DFT results

Compound, Case, Functional, Remark, Result
O vacancy with added NH near the interface of Al2SiO5 on GaN(0001), "0.8 Å into the amorphous Al2SiO5 from interface 1, the Ga face, (0001), of GaN against Al2SiO5", HISS, one site in one model; a lower structure may be missing; not checked against measurements, binding energy (positive if bound) relative to a free NH radical (charge +2 before and after) 2.83 eV; binding energy (positive if bound) relative to a free NH radical (Fermi level at the VBM of GaN) 2.83 eV; binding energy (positive if bound) relative to a free NH radical (Fermi level at mid-gap of GaN) 3.90 eV
an O vacancy with added NH near the interface of amorphous SiO2 on amorphous InGaZnO4, 2.2 Å into the amorphous InGaZnO4 from interface 1, HISS, one site in one model; not checked against measurements, binding energy (positive if bound) relative to a free NH radical (charge +1 before and after) 3.64 eV; binding energy (positive if bound) relative to a free NH radical (charge 0 before and after) 4.77 eV; binding energy (positive if bound) relative to a free NH radical (Fermi level at the CBM of amorphous InGaZnO4) 4.77 eV
NH-decorated O vacancy near the interface of monoclinic HfO2(001) on an amorphous SiO2 layer, 0.7 Å into the monoclinic HfO2 from interface 1, DFT (r2SCAN), one site in one model; not checked against measurements, binding energy (positive if bound) relative to a free NH radical (charge +2 before and after) 2.08 eV; binding energy (positive if bound) relative to a free NH radical (charge +1 before and after) 3.88 eV; binding energy (positive if bound) relative to a free NH radical (charge 0 before and after) 6.26 eV; binding energy (positive if bound) relative to a free NH radical (Fermi level at mid-gap of monoclinic HfO2) 3.92 eV
O vacancy with added NH near the interface of Al2O3 on Al0.25Ga0.75N(0001), "0.8 Å into the amorphous Al2O3 from interface 1, the Ga face, (0001), of Al0.25Ga0.75N against Al2O3", hybrid DFT (HSE06), one site in one model; not checked against measurements, binding energy (positive if bound) relative to a free NH radical (charge +1 before and after) 3.80 eV; binding energy (positive if bound) relative to a free NH radical (charge 0 before and after) 5.85 eV; binding energy (positive if bound) relative to a free NH radical (Fermi level at the CBM of Al0.25Ga0.75N) 5.85 eV
O vacancy with added NH near the interface of SiO2 on Si(001) (model 2), 0.2 Å into the amorphous SiO2 from interface 1, HISS, one site in one model; not checked against measurements, binding energy (positive if bound) relative to a free NH radical (charge 0 before and after) 6.48 eV; binding energy (positive if bound) relative to a free NH radical (Fermi level at the VBM of Si) 6.48 eV; binding energy (positive if bound) relative to a free NH radical (Fermi level at mid-gap of Si) 6.48 eV; binding energy (positive if bound) relative to a free NH radical (Fermi level at the CBM of Si) 6.48 eV